Relaxed structures from a DFT study of an In vacancy near the interface of Al2O3 on In-terminated InP(001)

They can include metastable forms and reference structures, such as a clean host or a free molecule. Learned potentials proposed many of the starting structures, and made any amorphous part.

A periodic cell (Al58H2In55O98P48, net moment 1 μB), relaxed in r2SCAN:
261
Lattice="11.8136 0 0 0 11.8136 0 0.3338 0.4991 31.6408" pbc="T T T"
In 6.425 5.687 0.021
In 0.483 0.138 0.074
O 7.81 10.8 0.135
In 8.953 3.033 0.168
In 2.724 3.285 0.248
In 11.463 6.276 0.185
In 5.997 0.017 0.437
In 8.867 9.191 0.92
In 2.882 9.075 1.01
P 4.476 4.737 1.58
P 7.347 1.762 1.712
P 10.244 4.633 1.731
P 7.273 7.439 1.81
P 10.591 10.765 1.846
P 1.503 1.701 1.857
P 1.3 7.407 1.879
P 4.472 10.639 2.08
In 8.91 0.288 3.192
In 5.823 3.241 3.187
In 11.782 3.19 3.22
In 3.006 6.052 3.244
In 8.798 6.049 3.321
In 11.791 9.121 3.34
In 5.901 8.956 3.366
In 2.894 0.318 3.468
P 1.497 4.611 4.739
P 7.43 10.549 4.661
P 4.455 1.78 4.84
P 10.307 1.752 4.755
P 7.333 4.56 4.807
P 4.352 7.569 4.812
P 10.306 7.592 4.76
P 1.418 10.581 4.89
In 5.93 0.158 6.182
In 5.87 6.078 6.241
In 11.835 6.124 6.209
In 8.812 9.079 6.212
In 11.725 0.308 6.32
In 8.869 3.133 6.31
In 2.878 3.168 6.349
In 2.913 9.086 6.293
P 10.346 4.668 7.697
P 1.425 7.636 7.748
P 7.351 7.597 7.672
P 4.398 10.598 7.701
P 7.501 1.444 7.804
P 4.463 4.601 7.761
P 10.111 10.664 7.804
P 1.319 1.773 7.874
P 8.873 0.205 9.139
In 8.863 6.145 9.14
In 5.913 9.119 9.117
In 2.913 0.267 9.192
In 6.019 3.137 9.23
In 2.991 6.159 9.185
In 11.766 9.165 9.234
In 11.556 3.206 9.472
P 7.547 10.678 10.388
P 4.46 1.713 10.639
P 1.507 4.71 10.648
P 4.517 7.62 10.643
P 10.376 7.582 10.646
P 7.585 4.554 10.661
P 1.392 10.682 10.694
In 9.478 2.984 11.787
In 6.11 0.345 12.03
In 2.963 9.128 12.041
In 8.96 9.152 12.045
In 2.999 3.245 12.092
In 6.068 6.103 12.089
In 11.669 0.439 12.169
In 11.912 6.173 12.187
P 7.678 1.836 13.393
P 4.57 10.583 13.373
P 4.541 4.666 13.549
P 1.539 1.802 13.591
P 10.451 4.623 13.589
P 7.53 7.628 13.553
P 1.575 7.681 13.629
P 10.364 10.557 13.623
In 3.118 0.262 14.848
In 6.022 9.178 14.921
In 8.921 0.315 15.033
In 6.071 3.174 14.957
In 3.062 6.128 15.028
In 8.994 6.088 15.092
In 11.804 9.045 15.122
In 11.895 3.228 15.176
P 1.479 10.767 16.327
P 4.725 1.502 16.386
P 4.652 7.604 16.418
P 7.3 10.773 16.441
P 10.436 1.654 16.63
P 7.482 4.588 16.585
P 1.625 4.72 16.587
P 10.518 7.443 16.713
In 2.999 9.126 17.435
In 8.84 9.121 17.515
In 3.091 2.925 17.615
In 6.358 6.425 17.936
In 8.87 2.984 18.144
In 0.356 0.432 18.153
O 1.504 7.965 18.34
In 6.058 0.352 18.433
In 0.503 6.164 18.449
O 7.318 8.108 18.581
O 1.534 2.034 18.752
O 7.787 1.404 19.129
O 4.446 3.307 19.139
H 9.597 4.064 19.284
O 2.675 10.152 19.295
O 8.622 10.239 19.339
O 4.315 0.674 19.733
O 3.349 5.977 19.657
Al 1.31 9.004 19.732
O 5.629 10.239 19.795
O 0.684 4.588 19.896
O 6.054 5.822 19.944
Al 7.138 9.291 19.901
Al 4.579 4.816 19.979
O 11.414 9.338 19.983
O 11.535 11.786 20.078
Al 1.111 2.91 20.214
Al 10.092 10.654 20.309
Al 3.974 10.839 20.311
O 11.71 6.938 20.618
Al 4.364 2.222 20.725
Al 7.945 1.412 20.941
O 11.399 2.461 20.994
O 6.232 2.165 21.111
Al 3.054 6.794 21.134
O 2.245 8.319 21.087
O 2.578 2.917 21.213
O 9.512 0.444 21.323
Al 0.412 5.483 21.384
O 7.136 8.226 21.369
Al 6.173 6.708 21.52
Al 10.943 8.33 21.488
O 4.731 4.008 21.57
O 9.545 9.544 21.597
O 8.51 3.05 21.688
Al 11.356 0.788 21.783
O 3.164 10.635 21.979
Al 10.237 3.244 22.122
Al 6.667 3.665 22.111
O 2.079 5.633 22.125
O 4.51 6.895 22.127
O 7.281 11.944 22.126
O 4.25 1.16 22.327
O 10.89 4.878 22.391
O 1.216 0.89 22.541
O 6.887 5.431 22.539
Al 3.034 4.057 22.58
O 9.832 7.379 22.626
Al 2.135 9.243 22.617
Al 8.44 8.562 22.67
O 0.314 9.045 22.672
Al 5.926 1.057 22.795
Al 8.925 11.508 23
Al 2.832 12.122 22.987
O 10.818 11.456 23.204
O 10.939 2.289 23.444
O 6.462 2.664 23.56
Al 10.202 6.007 23.638
O 1.574 3.706 23.758
O 2.852 8.087 23.782
O 4.112 4.729 23.864
O 8.507 9.974 23.855
Al 0.993 2.02 23.953
Al 3.78 6.544 23.963
O 7.567 7.698 24.014
Al 11.739 10.21 23.975
O 8.775 1.101 24.155
Al 7.179 6.006 24.238
O 1.755 10.318 24.234
O 8.883 5.183 24.442
O 2.752 1.215 24.537
O 6.097 0.422 24.576
O 11.671 6.343 24.596
Al 7.271 1.729 24.795
Al 1.135 5.082 24.866
O 5.271 6.827 24.861
Al 10.237 1.631 25.099
Al 2.365 8.957 25.25
Al 8.133 8.95 25.286
O 12.021 1.41 25.414
Al 4.986 4.548 25.389
O 6.729 4.753 25.415
O 2.571 5.932 25.384
O 10.955 9.555 25.41
O 6.32 9.56 25.585
O 9.4 7.583 25.758
Al 8.456 4.122 25.898
Al 11.322 7.752 25.872
O 10.154 3.31 25.979
Al 3.645 1.386 26.061
O 4.563 2.956 26.133
Al 5.372 8.153 26.05
Al 6.035 11.238 26.05
O 7.762 2.489 26.249
O 1.205 8.303 26.381
O 3.694 8.733 26.368
O 9.686 0.46 26.502
O 0.996 4.266 26.454
O 4.522 11.803 26.742
O 8.549 9.717 26.899
Al 10.228 10.509 26.885
Al 0.711 0.964 27.003
O 4.462 5.316 27.017
Al 2.58 5.075 27.144
Al 11.366 3.584 27.247
O 11.059 6.529 27.205
Al 9.293 6.638 27.241
O 12.028 11.161 27.244
O 2.35 1.434 27.311
O 6.522 7.451 27.257
O 8.611 5.04 27.441
O 6.889 12.075 27.411
Al 8.377 1.278 27.596
Al 2.563 8.075 27.753
Al 4.779 3.633 27.895
O 11.501 1.987 28.054
O 1.893 6.413 28.112
Al 5.517 6.318 28.275
Al 7.627 8.853 28.258
O 3.037 3.785 28.379
O 10.777 9.417 28.43
Al 5.342 12.152 28.531
O 4.849 2.061 28.627
O 6.128 4.615 28.648
Al 12.054 6.13 28.567
O 4.119 7.537 28.558
O 6.061 9.678 28.65
O 8.81 7.465 28.665
O 8.548 2.673 28.761
O 11.637 4.426 28.829
Al 0.377 10.358 28.78
Al 3.029 1.916 28.944
Al 7.858 4.249 28.912
O 1.97 9.513 28.86
O 9.164 12.118 29.06
O 3.646 11.937 29.342
Al 10.615 1.22 29.422
Al 5.14 8.545 29.59
Al 9.978 8.39 29.687
O 11.456 7.113 29.822
O 8.448 9.535 29.773
O 6.084 7.077 29.949
O 11.758 11.71 29.901
Al 2.989 10.493 29.979
Al 7.992 11.196 30.009
O 6.398 12.026 30.025
O 1.711 2.155 30.162
Al 0.531 3.49 30.187
O 8.095 4.821 30.626
O 10.877 2.476 30.74
O 4.139 9.368 30.736
H 4.26 2.974 30.908
O 1.239 4.73 31.223
O 10.311 8.401 31.45
O 2.068 10.826 31.432

A periodic cell (Al58H2In55O98P48, net moment 1 μB), relaxed in r2SCAN:
261
Lattice="11.8136 0 0 0 11.8136 0 0.3338 0.4991 31.6408" pbc="T T T"
In 6.481 5.737 0.019
In 0.56 0.16 0.085
O 7.936 10.862 0.126
In 9.026 3.086 0.152
In 2.803 3.337 0.237
In 11.523 6.344 0.18
In 6.108 0.053 0.448
In 8.979 9.261 0.947
In 2.979 9.112 1.023
P 4.57 4.769 1.596
P 7.463 1.801 1.712
P 10.326 4.691 1.721
P 7.366 7.508 1.8
P 1.634 1.726 1.858
P 1.395 7.438 1.876
P 10.714 10.809 1.892
P 4.596 10.657 2.075
In 9.023 0.344 3.213
In 0.092 3.249 3.172
In 5.965 3.29 3.183
In 3.122 6.114 3.249
In 8.903 6.14 3.315
In 6.027 9.009 3.405
In 0.131 9.161 3.371
In 3.056 0.358 3.466
P 10.45 1.822 4.727
P 1.611 4.657 4.715
P 7.559 10.611 4.699
P 4.667 1.779 4.837
P 7.438 4.656 4.793
P 4.469 7.619 4.838
P 10.408 7.679 4.784
P 1.64 10.582 4.901
In 0.098 0.342 6.214
In 3.094 3.225 6.237
In 9.001 3.237 6.238
In 0.151 6.198 6.174
In 6.113 0.192 6.3
In 5.997 6.159 6.281
In 8.943 9.183 6.288
In 3.144 9.149 6.415
P 1.639 1.724 7.7
P 10.476 4.73 7.663
P 1.52 7.689 7.743
P 7.476 7.668 7.713
P 7.712 1.635 7.818
P 4.551 4.653 7.755
P 10.319 10.853 7.797
P 4.729 10.547 7.898
P 8.949 0.272 9.147
In 11.901 3.187 9.099
In 8.98 6.187 9.133
In 3.103 0.234 9.194
In 6.036 3.14 9.238
In 3.001 6.141 9.183
In 11.794 9.168 9.215
In 6.286 9.107 9.525
P 10.286 1.614 10.387
P 1.471 4.683 10.636
P 7.46 4.733 10.614
P 4.486 7.591 10.647
P 1.526 10.605 10.623
P 4.575 1.658 10.704
P 10.275 7.738 10.675
In 8.386 9.257 11.793
In 8.874 3.163 12.017
In 2.971 3.168 12.067
In 11.779 6.189 12.113
In 2.95 9.041 12.062
In 6.168 11.89 12.075
In 11.725 11.971 12.069
In 5.923 6.124 12.167
P 10.113 10.499 13.421
P 1.386 1.748 13.486
P 4.431 10.543 13.452
P 7.434 1.773 13.559
P 4.414 4.625 13.583
P 10.35 4.615 13.55
P 1.454 7.642 13.597
P 7.432 7.614 13.59
In 2.94 0.236 14.838
In 8.892 0.286 15.021
In 2.937 6.118 15.032
In 11.614 9.044 14.987
In 5.92 9.15 14.958
In 5.885 3.155 15.064
In 11.792 3.184 15.125
In 8.889 6.071 15.094
P 1.289 10.727 16.29
P 4.56 1.433 16.407
P 4.54 7.578 16.434
P 7.241 10.764 16.433
P 10.363 1.64 16.623
P 7.375 4.576 16.605
P 1.512 4.676 16.568
P 10.434 7.439 16.67
In 2.869 9.123 17.377
In 8.767 9.107 17.51
In 3.004 2.915 17.64
In 6.268 6.428 17.948
In 8.785 2.976 18.133
In 0.28 0.419 18.15
O 1.439 7.93 18.338
In 6.004 0.319 18.431
In 0.425 6.144 18.439
O 7.251 8.099 18.585
O 1.465 2.006 18.77
O 7.73 1.386 19.128
O 4.399 3.289 19.137
H 9.568 4.035 19.258
O 2.617 10.14 19.26
O 8.575 10.221 19.341
O 4.272 0.658 19.738
O 3.327 5.962 19.652
Al 1.267 8.981 19.723
O 5.58 10.224 19.795
O 0.648 4.573 19.894
Al 7.09 9.278 19.909
Al 4.548 4.795 19.982
O 6.025 5.799 19.955
O 11.374 9.325 19.979
O 11.491 11.77 20.08
Al 1.068 2.895 20.228
Al 10.049 10.637 20.308
Al 3.917 10.818 20.29
O 11.672 6.924 20.609
Al 4.328 2.203 20.732
Al 7.906 1.4 20.942
O 11.358 2.447 21.006
O 6.197 2.158 21.117
Al 3.028 6.779 21.126
O 2.218 8.306 21.073
O 2.543 2.906 21.216
O 9.473 0.433 21.322
Al 0.383 5.474 21.381
O 7.104 8.215 21.377
Al 6.144 6.693 21.524
Al 10.912 8.319 21.485
O 4.695 3.994 21.575
O 9.514 9.528 21.594
O 8.478 3.041 21.691
Al 11.326 0.77 21.775
O 3.12 10.624 21.958
Al 10.203 3.237 22.135
Al 6.639 3.657 22.115
O 2.05 5.623 22.118
O 4.48 6.883 22.126
O 7.248 11.939 22.137
O 4.219 1.144 22.336
O 10.865 4.871 22.392
O 1.188 0.885 22.543
O 6.861 5.423 22.548
Al 3.011 4.051 22.58
O 9.812 7.371 22.629
Al 2.109 9.228 22.605
Al 8.418 8.555 22.674
O 0.29 9.036 22.665
Al 5.894 1.05 22.81
Al 8.897 11.51 23.005
Al 2.799 12.101 22.991
O 10.794 11.451 23.195
O 10.916 2.3 23.462
O 6.432 2.662 23.568
Al 10.188 6.004 23.644
O 1.561 3.702 23.762
O 2.834 8.081 23.775
Al 0.97 2.02 23.949
O 4.095 4.722 23.868
O 8.496 9.971 23.855
Al 3.77 6.541 23.967
O 7.563 7.694 24.025
Al 11.721 10.208 23.965
O 8.76 1.103 24.158
Al 7.157 6.007 24.246
O 1.742 10.316 24.219
O 8.869 5.181 24.448
O 2.739 1.196 24.543
O 6.085 0.423 24.59
O 11.662 6.34 24.596
Al 7.257 1.734 24.8
O 5.269 6.835 24.849
Al 1.128 5.083 24.868
Al 10.225 1.637 25.107
Al 2.357 8.958 25.242
Al 8.135 8.949 25.29
O 12.013 1.411 25.415
Al 4.98 4.518 25.383
O 6.718 4.748 25.42
O 2.563 5.937 25.384
O 10.954 9.558 25.409
O 6.325 9.56 25.587
O 9.404 7.585 25.762
Al 8.452 4.127 25.907
Al 11.32 7.752 25.873
O 10.152 3.316 25.998
Al 5.374 8.155 26.045
Al 3.652 1.364 26.057
O 4.568 2.935 26.135
Al 6.047 11.236 26.064
O 7.765 2.492 26.25
O 1.204 8.306 26.382
O 3.692 8.732 26.357
O 9.69 0.465 26.499
O 1 4.265 26.455
O 4.534 11.794 26.755
O 8.556 9.724 26.898
Al 10.236 10.517 26.884
Al 0.722 0.964 26.995
O 4.464 5.304 27.007
Al 2.584 5.071 27.143
O 11.061 6.527 27.207
Al 9.294 6.643 27.247
O 6.528 7.449 27.247
O 12.036 11.163 27.243
O 2.363 1.418 27.313
Al 11.376 3.583 27.255
O 8.604 5.05 27.447
O 6.909 12.077 27.42
Al 8.392 1.29 27.602
Al 2.57 8.074 27.747
Al 4.786 3.625 27.897
O 11.524 1.987 28.057
O 1.9 6.413 28.111
Al 5.526 6.316 28.265
Al 7.633 8.868 28.257
O 3.042 3.774 28.372
O 10.788 9.427 28.426
O 4.13 7.533 28.547
Al 5.372 12.142 28.548
O 4.87 2.056 28.636
Al 12.06 6.132 28.567
O 6.057 9.687 28.625
O 6.128 4.62 28.654
O 8.818 7.48 28.669
O 8.53 2.681 28.769
O 11.664 4.425 28.836
Al 0.393 10.36 28.778
Al 3.052 1.9 28.939
Al 7.858 4.26 28.92
O 1.982 9.511 28.865
O 9.215 12.136 29.053
O 3.673 11.929 29.349
Al 10.673 1.217 29.439
Al 5.154 8.547 29.573
Al 9.99 8.411 29.684
O 11.449 7.107 29.821
O 8.453 9.549 29.769
O 6.105 7.088 29.939
O 11.808 11.707 29.915
Al 3.009 10.487 29.983
Al 8.054 11.219 30.013
O 6.446 12.019 30.04
O 1.752 2.15 30.17
Al 0.588 3.502 30.188
O 8.131 4.851 30.622
O 10.93 2.49 30.743
O 4.162 9.361 30.728
H 4.329 3.075 30.859
O 1.304 4.742 31.217
O 10.394 8.487 31.432
O 2.126 10.837 31.456

A periodic cell (Al58H2In55O98P48, charge +1), relaxed in r2SCAN:
261
Lattice="11.8136 0 0 0 11.8136 0 0.3338 0.4991 31.6408" pbc="T T T"
In 6.484 5.738 0.013
In 0.563 0.166 0.075
In 9.03 3.088 0.147
O 7.937 10.875 0.125
In 2.803 3.34 0.224
In 11.529 6.347 0.177
In 6.108 0.067 0.442
In 8.982 9.269 0.933
In 2.98 9.119 1.019
P 4.571 4.778 1.594
P 7.461 1.816 1.715
P 10.326 4.7 1.722
P 7.369 7.518 1.794
P 1.636 1.733 1.854
P 1.394 7.447 1.883
P 10.715 10.817 1.888
P 4.598 10.668 2.071
In 9.021 0.352 3.197
In 0.097 3.261 3.157
In 5.97 3.315 3.184
In 3.129 6.127 3.242
In 8.905 6.157 3.306
In 6.032 9.022 3.39
In 0.129 9.173 3.367
In 3.06 0.369 3.456
P 10.446 1.835 4.712
P 1.613 4.671 4.708
P 7.56 10.622 4.698
P 4.673 1.791 4.832
P 7.434 4.697 4.809
P 4.477 7.637 4.837
P 10.402 7.697 4.791
P 1.642 10.598 4.902
In 0.089 0.359 6.193
In 3.1 3.241 6.215
In 9.006 3.259 6.212
In 0.155 6.214 6.159
In 6.115 0.207 6.287
In 6.005 6.211 6.3
In 8.937 9.199 6.29
In 3.15 9.162 6.402
P 10.475 4.748 7.649
P 1.631 1.745 7.677
P 4.557 4.671 7.743
P 1.527 7.702 7.736
P 7.728 1.65 7.801
P 7.463 7.736 7.778
P 10.317 10.873 7.798
P 4.738 10.564 7.903
In 3.061 0.219 9.144
P 8.962 0.299 9.143
In 11.908 3.211 9.076
In 8.978 6.193 9.113
In 6.076 3.178 9.19
In 3.018 6.162 9.165
In 11.796 9.178 9.192
In 6.285 9.194 9.596
P 10.31 1.631 10.377
P 4.497 1.742 10.613
P 1.474 4.71 10.618
P 7.465 4.746 10.614
P 4.507 7.601 10.648
P 1.52 10.608 10.618
P 10.319 7.701 10.657
In 8.49 9.152 11.813
In 8.897 3.173 11.979
In 2.922 9.014 12.027
In 2.928 3.211 12.075
In 11.789 6.168 12.127
In 11.726 11.978 12.062
In 5.922 6.119 12.17
In 5.784 0.369 12.278
P 10.127 10.49 13.414
P 1.389 1.742 13.487
P 7.465 1.754 13.534
P 4.399 10.483 13.486
P 4.421 4.615 13.585
P 10.352 4.594 13.558
P 1.461 7.631 13.604
P 7.449 7.58 13.601
In 2.915 0.237 14.875
In 8.9 0.244 15.034
In 2.945 6.106 15.044
In 11.616 9.024 14.994
In 5.969 9.13 14.978
In 5.883 3.147 15.079
In 11.797 3.171 15.141
In 8.903 6.048 15.114
P 1.287 10.705 16.3
P 4.566 1.417 16.412
P 4.553 7.572 16.429
P 7.249 10.756 16.448
P 10.364 1.621 16.62
P 7.386 4.552 16.61
P 1.517 4.666 16.573
P 10.443 7.425 16.677
In 2.884 9.111 17.39
In 8.782 9.093 17.527
In 3.008 2.906 17.651
In 6.27 6.413 17.955
In 0.282 0.404 18.168
In 8.794 2.952 18.15
O 1.439 7.93 18.331
In 6.006 0.308 18.463
In 0.454 6.132 18.464
O 7.248 8.092 18.578
O 1.461 2 18.766
O 7.736 1.37 19.133
O 4.404 3.283 19.134
H 9.586 4.036 19.24
O 2.616 10.137 19.256
O 8.574 10.216 19.34
O 3.319 5.954 19.647
O 4.265 0.654 19.735
Al 1.263 8.976 19.724
O 5.582 10.225 19.786
O 0.65 4.561 19.901
Al 7.09 9.27 19.911
Al 4.542 4.788 19.985
O 6.02 5.792 19.952
O 11.369 9.317 19.969
O 11.49 11.764 20.088
Al 1.067 2.881 20.235
Al 10.047 10.635 20.317
Al 3.913 10.815 20.295
O 11.679 6.914 20.603
Al 4.328 2.196 20.742
Al 7.904 1.391 20.954
O 11.351 2.441 20.998
O 6.196 2.15 21.112
Al 3.026 6.772 21.127
O 2.219 8.3 21.067
O 2.545 2.897 21.215
O 9.47 0.423 21.325
Al 0.383 5.465 21.389
O 7.101 8.207 21.373
Al 6.143 6.685 21.527
Al 10.91 8.31 21.482
O 4.693 3.985 21.574
O 9.511 9.514 21.588
O 8.477 3.034 21.686
Al 11.319 0.775 21.798
O 3.12 10.614 21.954
Al 10.201 3.232 22.134
Al 6.638 3.647 22.117
O 2.05 5.615 22.117
O 4.479 6.874 22.121
O 7.244 11.928 22.139
O 4.219 1.128 22.335
O 10.863 4.864 22.395
O 1.19 0.878 22.543
O 6.859 5.414 22.545
Al 3.009 4.044 22.585
O 9.812 7.361 22.623
Al 2.108 9.22 22.603
Al 8.418 8.545 22.674
O 0.29 9.031 22.658
Al 5.891 1.036 22.821
Al 8.892 11.503 23.014
Al 2.796 12.086 22.998
O 10.79 11.44 23.198
O 10.917 2.276 23.447
O 6.43 2.651 23.567
Al 10.185 6 23.649
O 1.557 3.697 23.761
O 2.833 8.074 23.772
O 4.095 4.715 23.867
O 8.496 9.962 23.853
Al 0.98 2.011 23.954
Al 3.768 6.534 23.972
O 7.562 7.686 24.021
Al 11.722 10.199 23.964
O 8.756 1.1 24.159
Al 7.154 6 24.246
O 1.745 10.313 24.21
O 8.866 5.174 24.444
O 2.739 1.192 24.544
O 6.084 0.415 24.595
O 11.663 6.336 24.594
Al 7.254 1.73 24.807
O 5.27 6.829 24.846
Al 1.127 5.078 24.871
Al 10.224 1.631 25.107
Al 2.36 8.953 25.24
Al 8.134 8.942 25.291
O 12.012 1.41 25.415
Al 4.979 4.512 25.385
O 6.717 4.74 25.419
O 2.564 5.932 25.382
O 10.955 9.552 25.408
O 6.327 9.554 25.586
O 9.403 7.578 25.758
Al 8.453 4.123 25.905
Al 11.322 7.749 25.872
O 10.154 3.312 25.99
Al 5.375 8.149 26.044
Al 3.651 1.36 26.06
O 4.567 2.93 26.136
Al 6.047 11.227 26.07
O 7.765 2.489 26.255
O 1.205 8.303 26.378
O 3.694 8.728 26.354
O 9.689 0.461 26.497
O 1 4.262 26.457
O 4.533 11.79 26.758
O 8.557 9.718 26.898
Al 10.236 10.514 26.884
Al 0.719 0.964 26.997
O 4.465 5.3 27.008
Al 2.584 5.068 27.145
O 11.06 6.527 27.206
Al 9.294 6.642 27.246
O 6.53 7.446 27.247
O 12.035 11.162 27.241
O 2.361 1.417 27.314
Al 11.372 3.583 27.253
O 8.608 5.047 27.445
O 6.908 12.074 27.422
Al 8.393 1.286 27.603
Al 2.571 8.073 27.746
Al 4.788 3.624 27.899
O 11.522 1.988 28.058
O 1.9 6.412 28.11
Al 5.527 6.314 28.265
Al 7.635 8.865 28.259
O 3.043 3.772 28.376
O 10.788 9.427 28.427
O 4.131 7.533 28.546
Al 5.37 12.142 28.548
O 4.87 2.055 28.639
Al 12.06 6.132 28.565
O 6.06 9.687 28.628
O 6.131 4.617 28.654
O 8.819 7.479 28.67
O 8.543 2.679 28.773
O 11.661 4.426 28.835
Al 0.392 10.361 28.777
Al 3.052 1.899 28.937
Al 7.862 4.257 28.917
O 1.981 9.51 28.863
O 9.214 12.131 29.05
Al 10.665 1.22 29.437
O 3.671 11.93 29.35
Al 5.153 8.547 29.572
Al 9.993 8.409 29.684
O 11.45 7.106 29.821
O 8.454 9.546 29.777
O 6.105 7.088 29.939
O 11.806 11.712 29.913
Al 3.007 10.486 29.98
Al 8.051 11.217 30.011
O 6.444 12.02 30.041
O 1.758 2.156 30.176
Al 0.588 3.506 30.185
O 8.133 4.851 30.621
O 10.932 2.491 30.745
O 4.161 9.361 30.729
H 4.347 3.087 30.863
O 1.301 4.746 31.219
O 10.4 8.488 31.434
O 2.124 10.839 31.454
